Computed values

We ran PET-MAD-S 1.6 (machine-learned potential) on the (001) surface of MoGe2 in Pnma (12.8 Å film) and found that its surface energy per unit area is 2.54 J/m2. When a (11-20) slab of trigonal InAlN2 in P3m1 (6.7-Å-thick slab) is calculated with LDA (remark: doubtful: it includes the strain energy of another functional's geometry), the surface energy per unit area is 1.71 J/m2. We ran PBE on the (11-20) surface of TaSiC2 in R3m (6.4 Å film) (remark: doubtful: it includes the strain energy of another functional's geometry) and found that its surface energy per unit area is 1.89 J/m2. When a (010) slab of monoclinic AgBi2S3Br in P2_1/m (10.0-Å-thick slab) is calculated with PBE+D3(BJ) (remark: doubtful: it includes the strain energy of another functional's geometry), the surface energy per unit area is 0.71 J/m2.